First-principles data

At the r2SCAN level, Al1 Ga1 N1 P1 [I-4m2] (remark: doubtful: the cell and its end members may not have kept one structure) shows an energy of mixing from Ga2PN and Al2PN in the P4/mmm structure of 13.19 meV/atom.